At the transition-state theory on RPBE with r²SCAN+rVV10's prefactor level, a single Bi adatom at a close-packed step on the Mo(110) surface (remark: the same calculation in r2SCAN+rVV10 missed its lab check on barriers) shows a rate constant k(25 °C) per path for hops along the step's lower edge of 710000 s⁻¹, a rate constant k(100 °C) per path for hops along the step's lower edge of 1.3e+07 s⁻¹, a rate constant k(250 °C) per path for hops along the step's lower edge of 3.4e+08 s⁻¹ and a rate constant k(400 °C) per path for hops along the step's lower edge of 2.1e+09 s⁻¹.

At the transition-state theory on r²SCAN+rVV10 with PBEsol's prefactor level, a single Cu adatom at a close-packed step on the V(110) surface (remark: this method missed its lab check on barriers) shows a rate constant k(25 °C) per path for hops along the step's lower edge of 2e+08 s⁻¹, a rate constant k(100 °C) per path for hops along the step's lower edge of 1.3e+09 s⁻¹, a rate constant k(250 °C) per path for hops along the step's lower edge of 1.2e+10 s⁻¹ and a rate constant k(400 °C) per path for hops along the step's lower edge of 3.8e+10 s⁻¹.

According to transition-state theory on RPBE with PBEsol's prefactor, a single Mn adatom at an A step (with a square microfacet) of Pt(111) (remark: the same calculation in r2SCAN+rVV10 missed its lab check on barriers) has a rate constant k(25 °C) per path for hops along the step's lower edge of 4300 s⁻¹, a rate constant k(100 °C) per path for hops along the step's lower edge of 290000 s⁻¹, a rate constant k(250 °C) per path for hops along the step's lower edge of 3.5e+07 s⁻¹ and a rate constant k(400 °C) per path for hops along the step's lower edge of 4.9e+08 s⁻¹.

At the transition-state theory on RPBE with r²SCAN+rVV10's prefactor level, a single Bi adatom at a B step (with a triangular microfacet) of Zn(0001) (remark: the same calculation in r2SCAN+rVV10 missed its lab check on barriers; the adatom is metastable, as it's lower once it enters or rearranges the surface) shows a rate constant k(25 °C) per path for hops along the step's lower edge of 2.8e+06 s⁻¹, a rate constant k(100 °C) per path for hops along the step's lower edge of 3.8e+07 s⁻¹, a rate constant k(250 °C) per path for hops along the step's lower edge of 7.7e+08 s⁻¹ and a rate constant k(400 °C) per path for hops along the step's lower edge of 4e+09 s⁻¹.

According to transition-state theory on r²SCAN+rVV10, a single Zn adatom at a close-packed step of Au(100) (remark: this method missed its lab check on barriers) has a rate constant k(25 °C) per path for hops along the step's lower edge of 5000 s⁻¹, a rate constant k(100 °C) per path for hops along the step's lower edge of 320000 s⁻¹, a rate constant k(250 °C) per path for hops along the step's lower edge of 3.6e+07 s⁻¹ and a rate constant k(400 °C) per path for hops along the step's lower edge of 4.9e+08 s⁻¹.

According to transition-state theory on RPBE with PBEsol's prefactor, a single Ni adatom at a close-packed step on the Rh(100) surface (remark: the same calculation in r2SCAN+rVV10 missed its lab check on barriers) has a rate constant k(25 °C) per path for hops along the step's lower edge of 600 s⁻¹, a rate constant k(100 °C) per path for hops along the step's lower edge of 62000 s⁻¹, a rate constant k(250 °C) per path for hops along the step's lower edge of 1.2e+07 s⁻¹ and a rate constant k(400 °C) per path for hops along the step's lower edge of 2.3e+08 s⁻¹.

According to transition-state theory on RPBE, a single Al adatom at an A step (with a square microfacet) of Ni(111) (remark: the same calculation in r2SCAN+rVV10 missed its lab check on barriers) has a rate constant k(25 °C) per path for hops along the step's lower edge of 3.4e+06 s⁻¹, a rate constant k(100 °C) per path for hops along the step's lower edge of 6e+07 s⁻¹, a rate constant k(250 °C) per path for hops along the step's lower edge of 1.6e+09 s⁻¹ and a rate constant k(400 °C) per path for hops along the step's lower edge of 9.8e+09 s⁻¹.

According to transition-state theory on RPBE with r²SCAN+rVV10's prefactor, a single Pd adatom at a close-packed step on the Cu(100) surface (remark: the same calculation in r2SCAN+rVV10 missed its lab check on barriers) has a rate constant k(25 °C) per path for hops along the step's lower edge of 1e+07 s⁻¹, a rate constant k(100 °C) per path for hops along the step's lower edge of 1.3e+08 s⁻¹, a rate constant k(250 °C) per path for hops along the step's lower edge of 2.3e+09 s⁻¹ and a rate constant k(400 °C) per path for hops along the step's lower edge of 1.1e+10 s⁻¹.